First-principles data

crystal, system, theory, remark, result
silicon (100) surface in the 2×1 reconstruction with one chlorine atom at each end of every dimer, "etch step (*Si)2(*SiCl)SiCl + ClF(g) → (*Si)2SiClF + *SiCl2 (ClF breaking the Si-Si dimer bond), 1.18 nm² supercell", RPBE//r2SCAN+rVV10, "r2SCAN+rVV10 missed its lab check on barriers; a lower path may exist; for an etchant aimed at that atom, though a free one may go elsewhere", E_act (adsorbed reactants → TS) 0.97 eV; E_TS (relative to separated reactants) 1.08 eV; overall barrier height (largest energy of any state relative to any preceding state) 1.08 eV
otherwise H-passivated Ge(001)-2×1 surface, "reaction Ge2H6(g) → Ge2H5* + H* (dissociative adsorption; Ge2H5 goes to the Ge atom and H to the Sn atom) at the two atoms of one dimer (bare Ge and bare Sn), surface cell area 2.56 nm²", HSE06-D3(BJ)//r2SCAN+rVV10, r2SCAN+rVV10 missed its lab check on barriers, "barrier height referenced to the adsorbed state 0.95 eV; TS energy vs. separated reactants 0.20 eV; reverse barrier 1.87 eV; energetic span δE, max(E_j − E_i) with state j after state i 0.95 eV"
"Ge(100)-(2×1), with one H on each dimer atom", "etch step (*Ge)2(*GeH)Ge(OCH3) + HF(g) → (*Ge)2GeF(OCH3) + *GeH2 (HF breaking the Ge-Ge dimer bond), 1.28 nm² cell", HSE06-D3(BJ)//r2SCAN+rVV10, r2SCAN+rVV10 missed its lab check on barriers, E_act (adsorbed reactants → TS) 1.61 eV; E_TS (relative to separated reactants) 1.07 eV; reverse barrier 1.51 eV
"monolayer MoS2, with one top S in 16 missing", "reaction TiCl4 → TiCl3* + Cl* (dissociative adsorption), surface cell area 1.40 nm²", HSE06-D3(BJ)//r2SCAN+rVV10, r2SCAN+rVV10 missed its lab check on barriers; a spin crossing wasn't calculated; the saddle may be that of another motion, "barrier height referenced to the adsorbed state 0.53 eV; TS energy vs. separated reactants -0.26 eV; energetic span δE, max(E_j − E_i) with state j after state i 0.53 eV"
OH-terminated α-quartz SiO2(0001) (9.7 geminal silanols/nm²), "etch step (*O)2Si(OH)2 + HF(g) + HF(g) → (*O)2SiF(OH) + HF(g) + H2O(g) (HF replacing OH, with a second HF as the proton's relay), surface unit cell of 1.44 nm²", RPBE//r2SCAN+rVV10, r2SCAN+rVV10 missed its lab check on barriers, "E(TS) − E(adsorbed state) 1.06 eV; overall energy barrier, desorption included (largest energy rise from any state to any later state) 1.06 eV"
β-Si3N4(0001) with 6.0 NH2 and 6.0 NH per nm², "reaction N-Si(SiCl3)Cl2* + N2H4 → N-Si(SiCl3)Cl(NHNH2)* + HCl (co-reactant's ligand exchange; following N-H* + Si2Cl6 → N-Si(SiCl3)Cl2* + HCl; the grafted Si is bonded to one NH of the surface; SiCl3 = trichlorosilyl), 1.50 nm² cell", ωB97M-V//r2SCAN+rVV10, r2SCAN+rVV10 missed its lab check on barriers; a higher saddle may lie on the way, "barrier height referenced to the adsorbed state 0.88 eV; TS energy vs. separated reactants 0.12 eV; reverse activation energy from the adsorbed products 0.72 eV; overall activation energy, largest rise from any state to a later one, with desorption included 1.07 eV"
bare Ti(0001), "reaction ZnEt2 → ZnEt* + Et* (dissociative adsorption), 1.19 nm² cell", RPBE//r2SCAN+rVV10, "r2SCAN+rVV10 missed its lab check on barriers; its electronic state is in doubt; may bind too weakly, as it quenches the slab's magnetism in r2SCAN+rVV10; r2SCAN+rVV10's magnetism here may be an artefact", barrier height referenced to the adsorbed state 0.69 eV
bare bixbyite In2O3(111), "etch step *InBr + HBr(g) → *InBr-Br + H (on 1 O), where Br is shared with In (HBr splitting its H-Br bond; once the site has reacted with 1 HBr), 1.78 nm² cell", r2SCAN+rVV10, not checked against measurements; no saddle was found, energy barrier measured from the path's initial state 0.00 eV
"hydroxylated monoclinic HfO2(-111), with 2.3 terminal OH and 2.3 bridging OH per nm²", "reaction O-H* + MoCl5 → O-MoCl4* + HCl (first ligand exchange), 1.31 nm² cell", RPBE//r2SCAN+rVV10, r2SCAN+rVV10 missed its lab check on barriers; a higher saddle may lie on the way; a lower path may exist; other bonds change too, barrier height referenced to the adsorbed state 1.25 eV
"Ru(0001), with a quarter layer of O in hcp hollows (2×2)", "reaction InMe3 → InMe2* + Me* (dissociative adsorption), 1.01 nm² cell", r2SCAN+rVV10, this method missed its lab check on barriers; a barrierless path may exist; a higher saddle may lie on the way; the saddle covers only a later part of the step; the saddle may be that of another motion, "activation barrier from the start of the path 0.08 eV; TS energy vs. separated reactants -1.64 eV; energetic span δE, max(E_j − E_i) with state j after state i 0.08 eV"
clean W(110), "reaction AlHMe2 → AlMe2* + H* (dissociative adsorption), surface cell area 1.13 nm²", rev-vdW-DF2//r2SCAN+rVV10, r2SCAN+rVV10 missed its lab check on barriers; a barrierless path may exist; a lower path may exist, barrier height referenced to the adsorbed state 0.12 eV; TS energy vs. separated reactants -2.58 eV; reverse barrier 0.16 eV
bare InN(11-20) surface, "reaction Ga(C2H5)3(g) → Ga(C2H5)2* + C2H5* (dissociative adsorption; Ga(C2H5)2 goes to the N atom and C2H5 to the In atom) at two bonded surface atoms (bare In and bare N), surface cell area 1.40 nm²", rev-vdW-DF2//r2SCAN+rVV10, r2SCAN+rVV10 missed its lab check on barriers, barrier height referenced to the adsorbed state 0.26 eV; TS energy vs. separated reactants -1.61 eV; reverse barrier 0.45 eV
InF3(01-12), "ligand transfer F* + Ga(CH3)3 → CH3* + GaF(CH3)2, which hands CH3 to a top In atom (originally bonded to 6 F), surface unit cell of 1.17 nm²", r2SCAN+rVV10, this method missed its lab check on barriers; a higher saddle may lie on the way; a ligand has nearly transferred in the adsorbed state; the barrier may be largely the molecule's release from another site; the saddle may be that of another motion, E(TS) − E(adsorbed state) 0.82 eV
"hydroxylated bixbyite Y2O3(111), with 3.1 bridging OH per nm²", "etch step *Y + *OH + HF(g) + HF(g) → *Y-F + HF(g) + H2O(g) (HF turning OH into H2O, with a second HF as the proton's relay), surface unit cell of 1.94 nm²", ωB97M-V//r2SCAN+rVV10, not checked against measurements; a barrierless path may exist; a higher saddle may lie on the way; the saddle covers only a later part of the step; the saddle may be that of another motion, "activation barrier relative to the initial state 0.10 eV; E_TS relative to the separated reactants -2.32 eV; overall energy barrier, desorption included (largest energy rise from any state to any later state) 1.81 eV"
otherwise H-passivated 4H-SiC (11-20) surface, "reaction SiCl3CH3(g) → SiCl2CH3* + Cl* (dissociative adsorption; SiCl2CH3 goes to the C atom and Cl to the Si atom) at two bonded surface atoms (bare Si and bare C), 1.07 nm² surface cell", rev-vdW-DF2//r2SCAN+rVV10, r2SCAN+rVV10 missed its lab check on barriers, "E_act (adsorbed reactants → TS) 0.46 eV; energy of the transition state with respect to the infinitely separated reactants -0.20 eV; reverse barrier 1.20 eV; overall barrier height, max(E_j − E_i) over all states i and later states j 0.46 eV"
amorphous La2O3, "reaction La-O + NH3 → La-NH2 + H-O of one molecule with one La-O bond, at one 2.36 Å bond picked as typical, with the attacked La bonded to 6 O, and the leaving O to 4 La at angles of 100°, 120° and 133° to the bond", rev-vdW-DF2 on r2SCAN+rVV10 geometries, "barely checked against measurements; a learned potential made the glass; other bonds change too; probably about 0.2 eV too low, to judge by coupled cluster on molecules; the search is unsure in glasses with a metal; includes the molecule's move from another atom, where it may react more easily; the attacked bond doesn't fully break; a higher saddle may lie on the way", energy barrier relative to the most stable pre-reaction complex at the bond 0.76 eV
ZnF2(110), "ligand transfer F* + SiCl3(CH3) → Cl* + SiFCl2(CH3), which hands Cl to a top Zn atom (originally bonded to 5 F), surface unit cell of 1.65 nm²", RPBE//r2SCAN+rVV10, r2SCAN+rVV10 missed its lab check on barriers, E(TS) − E(adsorbed state) 0.78 eV; E_TS relative to the separated reactants 1.00 eV; reverse activation energy from the adsorbed products 0.81 eV
amorphous ZrSiO4, "reaction Si-O + NH3 → Si-NH2 + H-O of one molecule with one Si-O bond, at one 1.68 Å bond picked for a low product, with the attacked Si bonded to 4 O, and the leaving O to 1 Si and 2 Zr at angles of 101° and 129° to the bond", rev-vdW-DF2 on r2SCAN+rVV10 geometries, "barely checked against measurements; a learned potential made the glass; other bonds change too; probably about 0.2 eV too low, to judge by coupled cluster on molecules; the search is unsure in glasses with a metal; includes the molecule's move from another atom, where it may react more easily", energy barrier relative to the most stable pre-reaction complex at the bond 2.39 eV
"hydroxylated α-Al2O3(0001), with 15.3 bridging OH per nm²", "reaction O-TiCl3* + H2O → O-TiCl2(OH)* + HCl (co-reactant's ligand exchange; following O-H* + TiCl4 → O-TiCl3* + HCl; the grafted Ti is bonded to one O and two OH of the surface), 1.37 nm² cell", r2SCAN+rVV10, this method missed its lab check on barriers, "E_act (adsorbed reactants → TS) 0.85 eV; energy of the transition state with respect to the infinitely separated reactants 0.05 eV; reverse activation energy relative to the adsorbed products 0.43 eV; overall activation energy (maximum energy increase from any state to any later state, including desorption) 1.02 eV"
GaN (0001) slab carrying 0.75 Cl per top Ga, "ligand transfer Cl* + Al(CH3)3 → CH3* + AlCl(CH3)2, which hands CH3 to a top Ga atom (originally bonded to 3 N and 2 Cl), surface unit cell of 1.05 nm²", HSE06-D3(BJ)//r2SCAN+rVV10, r2SCAN+rVV10 missed its lab check on barriers; the polar slab has an unscreened field; the saddle may be that of another motion, "activation barrier relative to the initial state 0.69 eV; E_TS relative to the separated reactants 0.16 eV; reverse activation energy from the adsorbed products 1.33 eV; overall energy barrier, desorption included (largest energy rise from any state to any later state) 0.69 eV"
H-covered 2×2 AlN(0001) with adsorbed N adatoms, "reaction Ga(C2H5)3(g) + H* → Ga(C2H5)2* + C2H6(g) (exchange with a surface group; the molecule's C atom bonds to the surface group's H atom, and the rest of the molecule stays on the surface) at a surface N adatom, surface cell area 1.00 nm²", RPBE//r2SCAN+rVV10, not checked against measurements; a higher saddle may lie on the way; a lower path may exist; the saddle covers only a later part of the step, activation barrier from the start of the path 1.31 eV; TS energy vs. separated reactants 0.72 eV
clean (110) facet of GaSb, "etch step *SbH + HCl(g) → Cl (on 1 Ga) + *SbH-H (HCl splitting its H-Cl bond; once the site has reacted with 1 HCl), 1.58 nm² supercell", HSE06-D3(BJ)//r2SCAN+rVV10, not checked against measurements, E_act (adsorbed reactants → TS) 0.84 eV; E_TS (relative to separated reactants) 0.18 eV; reverse barrier 0.63 eV
"amorphous Si2N2O surface with 1.7 NH2/nm², 3.4 OH/nm² and 3.4 NH/nm²", "etch step (*NH)(*O)Si(OH)2 + H2O(g) → (*NH)Si(OH)3 + *OH (H2O breaking the Si-O back bond; once the site has reacted with 1 H2O), initial d(Si-O) = 1.62, 1.63, 1.66 Å and d(Si-N) = 1.71 Å at the reacting Si, 1.66 Å bond broken, cell area 1.18 nm²", RPBE//r2SCAN+rVV10, "r2SCAN+rVV10 missed its lab check on barriers; its edge-sharing tetrahedra may be unusually reactive; one patch of a glass that a learned potential made; one site of one small amorphous model; the surface is metastable, as it has a lower form", E_act (adsorbed reactants → TS) 2.28 eV; E_TS (relative to separated reactants) 1.85 eV; reverse barrier 1.37 eV; overall barrier height (largest energy of any state relative to any preceding state) 2.28 eV
C(100)-(2×1):H diamond with one H per dimer C, "etch step (*C)2(*CH)CH + CF3(g) → (*C)2(*CH)C• + CHF3(g) (CF3• taking H), 1.01 nm² supercell", HSE06-D3(BJ)//r2SCAN+rVV10 with a ωB97M-V cluster correction, r2SCAN+rVV10 missed its lab check on barriers; semilocal DFT tends to lower or remove radicals' barriers, "E_act (adsorbed reactants → TS) 0.41 eV; E_TS (relative to separated reactants) 0.28 eV; reverse activation energy relative to the adsorbed products 0.61 eV; overall activation energy (maximum energy rise from any state to any later state, desorption included) 0.41 eV"